Rb2KRhCl6 (P-3m1), tellurium substitutional on chlorine (TeCl), 1-in-18 replacement
functional: HSE
substitution energy: 2.54 eV

Ta5VSn2 (P-4m2), antimony substitutional on tin (Sb_Sn), 1-in-8 replacement
functional: r²SCAN+SOC
remark: doubtful: it includes the strain energy of another functional's geometry
substitution energy: -0.41 eV

ZrAuGaSn (Pmmm), zinc substitutional on gallium (ZnGa), 1-in-8 replacement
functional: HSE
remark: doubtful: it includes the strain energy of another functional's geometry
substitution energy: -0.04 eV

BaSr2Sc2O6 (I4/mmm), bismuth substitutional on strontium (BiSr), 1-in-6 replacement
functional: HSE
remark: doubtful: it includes the strain energy of another functional's geometry
substitution energy: 5.59 eV

orthorhombic magnesium tin nitride, vanadium substitutional on tin, 1-in-8 replacement
functional: SevenNet-l3i5 (machine-learned potential)
substitution energy: -2.16 eV

Te2Se (R3m), phosphorus substitutional on selenium (PSe), 1-in-16 replacement
functional: HSE06+D3(BJ)
remark: doubtful: it includes the strain energy of another functional's geometry
substitution energy: 1.37 eV

CaAs2 (Pnma), germanium substitutional on arsenic (GeAs) (7-fold site), 1-in-16 replacement
functional: PET-OMat-S (machine-learned potential)
substitution energy: 0.45 eV

Ti2TaB6 (P6/mmm), phosphorus substitutional on boron (PB), 1-in-18 replacement
functional: r²SCAN
substitution energy: 3.42 eV

Pb4Sn3S2Te5 (P1), Li substituting for Sn (next to 3 S and 3 Te), 1 in 6
functional: mBEEF
remark: doubtful: it includes the strain energy of another functional's geometry
substitution energy: -1.27 eV

InGaAs2 (Pmm2), bismuth substitutional on arsenic (BiAs) (next to 3 Ga and 1 In), 1-in-12 replacement
functional: GGA-PBEsol
substitution energy: 0.87 eV

HfZr4TiN6 (P3m1), selenium substitutional on nitrogen (SeN) (site 1 of 6), 1-in-18 replacement
functional: BEEF-vdW
remark: doubtful: it includes the strain energy of another functional's geometry
substitution energy: 3.29 eV

MgCN2 (R-3m), Ni substituting for Mg, 1 in 16
functional: r²SCAN+rVV10
substitution energy: 3.33 eV

stannite-type Cu2HgSnSe4, bismuth substitutional on tin (BiSn), 1-in-5 replacement
functional: GGA-PBEsol
remark: doubtful
substitution energy: 0.82 eV

Sc3Cu2Ga3 (Cmcm), tin substitutional on gallium (SnGa) (10-fold site), 1-in-18 replacement
functional: MACE-MPA-0 (machine-learned potential)
substitution energy: 0.37 eV

Mn2FeGeN (I4/mcm), silicon substitutional on germanium (SiGe), 1-in-8 replacement
functional: SevenNet-0 (machine-learned potential)
substitution energy: -1.00 eV

Ti5VN3 (Cmmm), oxygen substitutional on nitrogen (O_N) (site 4 of 4), 1-in-12 replacement
functional: SOGGA11
substitution energy: -0.83 eV